[r2SCAN+rVV10//rev-vdW-DF2] dissociation step *Mo(C6H6)(CO) → *Mo(CO) + *C6H6 on O/Mo(110) with 8.0 O atoms per nm² already on the surface, 1.12 nm² surface supercell (remark: the same calculation in rev-vdW-DF2 missed its lab check on clean surfaces' barriers; the layer rearranges into a higher form than its reference, and a lower one may exist; the barrier may be too high, as the path starts above the reactants' lowest state; only an estimate, as no saddle converged): E_TS − E_IS, with the adsorbed reactant as initial state = 2.20 eV, reverse activation barrier from the separately adsorbed products = 1.62 eV
[r2SCAN+rVV10//rev-vdW-DF2] decomposition of adsorbed acetylacetonate to CH3C(O)CHC(CH2)O* and H* over Ru(0001), acac: acetylacetonate (remark: the same calculation in rev-vdW-DF2 missed its lab check): E_TS − E_IS, with the adsorbed reactant as initial state = 0.12 eV